First-principles data

When H2* → 2 H* on Cl-precovered Ir(111) (7.8 Cl/nm²) (supercell area of 1.03 nm²) is calculated with rev-vdW-DF2 (remark: this method missed its lab check on clean surfaces' barriers; the search may have missed a lower arrangement of the layer; no saddle was found on the path; it binds differently on the clean surface; the clean surface's value is doubtful), the energy of the proposed path's top less that on the clean surface, both relative to the gas is -0.07 eV.
When the reaction Ni(CH2CHCH2)(Cp)* → Ni(cyclo[CCHCHCHCH])(CH2CHCH2)* + H* on Ni/Si-terminated NiSi(111) precovered with 7.8 Ni per nm² (supercell area of 1.16 nm²) is calculated with harmonic transition-state theory on RPBE//rev-vdW-DF2 (remark: an adsorbed state may be short-lived; may be too fast, as any rise to the separated fragments isn't counted), the log10 of the forward rate constant in s⁻¹ (200 °C) is 5.3, the log10 of the forward rate constant in s⁻¹ (300 °C) is 6.6 and the log10 of the forward rate constant in s⁻¹ (400 °C) is 7.5.
We ran DFT-HSE06 on V_O near the HfSiO4/Si(001) interface (4.4 Å on the HfSiO4 side of interface 2, the lower Si(001)/HfSiO4 interface, site bonded to 1 Hf, 2 Si) (remark: one site in one model) and found that its net spin moment (charge state 0) is 0.00 μB and its shortest distance across the vacancy, Si-Hf (charge state 0) is 2.79 Å.
We ran r²SCAN with semicore states on an O atom (bonded to 2 Ga and 1 Zn at 1.83 to 2.01 Å) in a-GaZnO (Ga:Zn = 5:1) (defect-free quenched configuration #8) (remark: such values missed their lab check; a learned potential made the glass) and found that its quadrupole coupling C_Q of ¹⁷O is 2.99 MHz.
When an O atom (bonded to 4 Zn at 1.93 to 1.96 Å) in a-GaZnO (Ga:Zn = 1:5) (defect-free quenched configuration #6) is calculated with LAK on r²SCAN geometries (remark: such values missed their lab check; a learned potential made the glass; the sign means little, as η is near 1), the quadrupole coupling C_Q of ¹⁷O is 1.21 MHz.
We ran HSE06 on r²SCAN+rVV10 geometries on antipolar orthorhombic (Pbca) HfO2 with Gd on 6.25% of the cation sites and compensating vacancies on 1.56% of the O sites (clamped to the polar phase's (111) plane at +2% biaxial strain, in its own lowest orientation, one quasi-random Hf30Gd2O63 cell) (remark: not checked against measurements; 4f levels left out) and found that its highest filled level relative to the polar Pca21 film's (aligned at the anions) is -0.09 eV and its lowest empty level relative to the polar Pca21 film's (aligned at the anions) is 0.56 eV.
We ran r²SCAN with HSE06 band edges on silver substituting for gallium in ordered Ga0.25Al0.75P (P-43m) (ordered alloy, at the chemical-potential limit that minimizes the defect formation energy, μ_Ag = 0 eV and μ_Ga = -0.97 eV referenced to the elements) (remark: the defect may not keep this charge in a larger cell; not checked against measurements) and found that its formation energy with Fermi level at valence band top (charge +2) is 2.69 eV.
When palladium substituting for aluminum in 2H-AlN (total magnetization (μB): 1 for q = +2, 2 for q = +1) is calculated with DFT-r2SCAN (remark: one charge would lose its carrier to a band; such values missed their lab check), the relaxation energy (charge +2, from the geometry of charge +1) is 0.44 eV, the Huang Rhys factor (charge +2, from the geometry of charge +1) is 7.0, the effective phonon energy (charge +2, along the +2/+1 configuration coordinate) is 46 meV, the relaxation energy (charge +1, from the geometry of charge +2) is 0.51 eV, the Huang Rhys factor (charge +1, from the geometry of charge +2) is 7.8 and the effective phonon energy (charge +1, along the +2/+1 configuration coordinate) is 51 meV.